First-principles data

With MACE-MPA-0 (machine-learned potential), we obtain for neutral Mn_Pt (4-fold site) in Y2MnPt3Al4 [P-4m2] (relative to the pure elements, supercell of 30 atoms) an E_form of 2.16 eV.
With r²SCAN+SOC, we obtain for neutral Sr_Sn (8-fold site) in Sr5Au2Sn5 [C2/m] (relative to the pure elements, supercell of 36 atoms) (remark: doubtful: a label or description may not fit the structure that was computed) an E_form of 1.10 eV.
Calculations on a neutral Te vacancy (next to 4 Ge and 2 Sn) in SnGe3SeTe3 [Cm] (48-atom cell, from the pure elements) with vdW-DF2 (remark: doubtful: it includes the strain energy of another functional's geometry) yield an E_form of 1.24 eV.
With DFT-PBEsol, we obtain for neutral v_W (site 3 of 3) in V3W3N4 [P4mm] (relative to the pure elements, supercell of 40 atoms) an E_form of -0.26 eV.
With DFT-PBEsol, we obtain for neutral V_Sc (site 3 of 3) in Sc5BiSe4 [Immm] (relative to the pure elements, supercell of 30 atoms) an E_form of 0.87 eV.
Calculations on neutral v_V in V2ZnN [P6_3/mmc] (relative to the pure elements, supercell of 32 atoms) with WC (remark: doubtful: it includes the strain energy of another functional's geometry) yield an E_form of 2.49 eV.
Calculations on neutral Co_Hf in HfCo2 [Fd-3m] (24-atom host supercell, Hf-rich regime) with DFT-PBEsol (remark: doubtful: the cells may differ in a second way, such as a distortion that only some of them made, so their differences needn't come from the stated change) yield an E_form of 1.88 eV.
Calculations on neutral Ta_Hf in Hf2Ta3NbC6 [P-1] (relative to the pure elements, supercell of 24 atoms) with DFT (LDA) (remark: doubtful: it includes the strain energy of another functional's geometry) yield an E_form of 1.06 eV.
Calculations on neutral Ru_Ni (12-fold site) in La6RuNi4Al3Sn [P-6m2] (relative to the pure elements, supercell of 30 atoms) with DFT-PBEsol yield an E_form of 0.43 eV.
Calculations on neutral Se_Sc (next to 1 Au and 5 Se) in Sc4AuSe3 [P2/c] (relative to the pure elements, supercell of 32 atoms) with PET-OMat-S (machine-learned potential) yield an E_form of 1.58 eV.
Calculations on neutral H_i in Ag2SnGeBr6 [R3] (relative to the pure elements, supercell of 40 atoms) with optB88-vdW (remark: doubtful: it includes the strain energy of another functional's geometry) yield an E_form of 1.27 eV.
Calculations on neutral V_N (site 3 of 4) in Ga3N2As [P3m1] (relative to the pure elements, supercell of 36 atoms) with PET-OMat-S (machine-learned potential) yield an E_form of 2.55 eV.